PtRhSi (F-43m) by PBEsol+DMFT => calculated band gap 0.00 eV
magnesium indium selenide (MgIn2Se4) (Fd-3m) by HSE06 => calculated band gap 1.77 eV
GePb2Si2C4Sn (P1), -1% uniaxial deformation along [001] by PET-MAD-S 1.6 (machine-learned potential) (remark: without LO-TO splitting) => top optical phonon 737 cm-1
Al4NP2As (Pmm2) by PBEsol => transverse speed of sound in a polycrystal 4.040 km/s, elastic Debye temperature 513.3 K
RbCa2Cl5 (Immm), at 6 GPa by r2SCAN+D3(BJ) (remark: without LO-TO splitting) => top optical phonon 328 cm-1
HfNbTi2C4 (Cmmm) by TM => energy of formation -0.92 eV/atom
TaPd2Al (P4/mmm), under biaxial strain of +1% in the (001) plane by HSE06 => calculated band gap 0.00 eV
Ta2PtTi3 (R-3m) by EAM (force field) => shear modulus (Hill average) 46.15 GPa, Young's modulus (Hill average) 125.7 GPa, elastic constant C11 228.5 GPa, elastic constant C12 121.7 GPa, elastic constant C13 115.3 GPa, elastic constant C33 208.8 GPa
Zr3MoAu2 (P4/mmm), on the lattice of Zr3MoRh2 by LDA => density of states within about 0.2 eV of the Fermi level 0.904 states/eV per atom
MoSi2-type Ti2Pd (I4/mmm) by PBEsol => elastic Debye temperature 411.3 K
Sr2ZnO2Br2 (C2/m) by r2SCAN+D3(BJ)-ATM => calculated smallest direct gap 4.423 eV
tantalum arsenide (TaAs) (I41md) by r2SCAN => volume 17.3 Å³/atom